Calculated properties

According to r²SCAN+rVV10, Sn6InCd6Ag14GdTe14Se14 (space group P1, #1) has a formation enthalpy of -0.34 eV per atom.

At the r²SCAN+rVV10 level, BiLu2O2 (space group P-3m1, #164) shows a formation enthalpy of -2.83 eV per atom.

At the r2SCAN meta-GGA level, TcTaSn15Zr7O48 (space group P1, #1) shows a formation enthalpy of -2.34 eV per atom.

According to HSE06 hybrid DFT, MnNiO3 (space group R3c, #161) has a formation enthalpy of -1.55 eV per atom.

According to r2SCAN meta-GGA, BiGa4AgRh2Ni3 (space group Cmcm, #63) has a formation enthalpy of -0.35 eV per atom.

At the r2SCAN meta-GGA level, Ta4P (space group I422, #97) shows a formation enthalpy of -0.28 eV per atom.

According to r²SCAN+rVV10, YIF2 (space group P-3m1, #164) has a formation enthalpy of -3.44 eV per atom.

At the r²SCAN+rVV10 level, Cd35HgTe24Se12 (space group P-4m2, #115) shows a formation enthalpy of -0.54 eV per atom.

According to r2SCAN meta-GGA, ScGdO2 (space group R-3m, #166) has a formation enthalpy of -3.10 eV per atom.

According to r2SCAN meta-GGA, ZrCr2N4 (space group Pbcn, #60) has a formation enthalpy of -0.91 eV per atom.

At the r²SCAN+rVV10 level, SnZrCs2Te4 (space group Pbcm, #57) shows a formation enthalpy of -1.02 eV per atom.

According to HSE06 hybrid DFT, GaCsSe2 (space group C2/c, #15) has a formation enthalpy of -1.12 eV per atom.